{"formula": "PdZrMoSe6", "sg": "No. 8", "case": "neutral interstitial boron atom, 27 atoms per supercell", "xc": "r2SCAN+SOC", "density of states within about 0.4 eV of the Fermi level [states/eV per atom]": 0.286}
{"formula": "La3RhIn3Sn2", "sg": "No. 189", "xc": "rev-vdW-DF2", "density of states within about 0.2 eV of the Fermi level [states/eV per atom]": 0.419}
{"formula": "ordered Zr0.5Ti0.5Se2", "sg": "No. 10", "case": "tungsten-on-titanium substitution, 1/4 substitution", "xc": "r2SCAN+rVV10", "density of states within about 0.4 eV of the Fermi level [states/eV per atom]": 0.373}
{"formula": "Cd3Zn4O7", "sg": "No. 8", "case": "copper-on-zinc substitution (site 3 of 4), 1/12 substitution", "xc": "LDA", "remark": "doubtful: it includes the strain energy of another functional's geometry", "substitution energy [eV]": 2.7}
{"formula": "BaLaPd2Ga2", "sg": "No. 164", "xc": "HSE06", "density of states within about 0.4 eV of the Fermi level [states/eV per atom]": 0.665}
{"formula": "fluorite-type PtSn2", "case": "magnesium-on-tin substitution, 1/16 substitution", "xc": "BEEF-vdW", "density of states within about 0.4 eV of the Fermi level [states/eV per atom]": 0.362}
{"formula": "Ba2ScBiO6", "sg": "R-3", "xc": "r2SCAN", "remark": "doubtful", "mean electron mass [electron masses]": 0.54}
{"formula": "Ti3Co2Ni2Zn", "sg": "No. 8", "xc": "MACE-MPA-0 (machine-learned potential)", "energy of mixing from Ti3Co4Zn and Ti3Ni4Zn in the R-3m structure [meV/atom]": 1.389}
{"formula": "Ti4AlC3", "sg": "P63/mmc", "case": "B substituting for C (site 1 of 2), 16.7% B", "xc": "r2SCAN+D3(BJ)", "density of states within about 0.4 eV of the Fermi level [states/eV per atom]": 0.356}
{"formula": "BaPtSi3", "sg": "No. 107", "xc": "r2SCAN", "density of states within about 0.4 eV of the Fermi level [states/eV per atom]": 0.310}
{"formula": "CoGa2", "sg": "No. 70", "xc": "optPBE-vdW", "density of states within about 0.4 eV of the Fermi level [states/eV per atom]": 0.637}
{"formula": "Cu2FeAlO4", "sg": "P-3m1", "xc": "HSE06", "computed band gap [eV]": 1.6}
{"formula": "MgBe2N2(10-11) slab", "sg": "No. 164", "case": "t_film = 13.6 Å", "xc": "TASK", "ionization potential [eV]": 3.7}
{"formula": "lisiguangite (CuPtBiS3)", "case": "(001)-oriented surface, t_film = 6.2 Å", "xc": "r2SCAN+D3(BJ)-ATM+SOC", "ionization potential [eV]": 5.1}
{"formula": "PdNiSn4", "sg": "No. 14", "xc": "HSE06", "density of states within about 0.4 eV of the Fermi level [states/eV per atom]": 0.289}
{"formula": "BaMgAsH", "sg": "No. 156", "xc": "r2SCAN", "volume [Å³ per atom]": 23}
{"formula": "CoGe2", "sg": "C2/m", "case": "(100) surface, 14.4 Å film", "xc": "r2SCAN+rVV10", "density of states within about 0.2 eV of the Fermi level [states/eV per atom]": 0.473}
{"formula": "ScRhCoIn(110) slab", "sg": "No. 216", "case": "t_film = 8.8 Å", "xc": "HSE06", "remark": "doubtful: it includes the strain energy of another functional's geometry", "surface energy [J/m²]": 1.8}
{"formula": "Ba2InGaO5", "sg": "No. 8", "xc": "WC", "hole mass (harmonic mean over directions) [m_e]": 3.040}
{"formula": "As2SSe2", "sg": "No. 166", "case": "sheet, 3-layer slab", "xc": "HSEsol", "computed smallest direct gap [eV]": 1.037}
{"formula": "Pt4Ni5(100) slab", "sg": "No. 139", "case": "t_film = 11.7 Å", "xc": "HSE06", "computed band gap [eV]": 0.0}
{"formula": "Co2AlSi2", "sg": "No. 164", "case": "arsenic-on-cobalt substitution, doped with 16.7% arsenic", "xc": "PBEsol+DMFT", "largest lasting moment of a d shell in the paramagnet [μB]": 0.058, "largest instantaneous moment of a d shell [μB]": 1.304}
{"formula": "RhCu5", "sg": "P4/mmm", "case": "(110) surface, 7.3 Å film", "xc": "vdW-DF-cx", "remark": "doubtful: it includes the strain energy of another functional's geometry", "surface energy [J/m²]": 2.3}
{"formula": "Ti3AlC", "sg": "No. 221", "case": "zinc-on-aluminum substitution, 1/8 substitution", "xc": "PBEsol", "substitution energy [eV]": 0.4}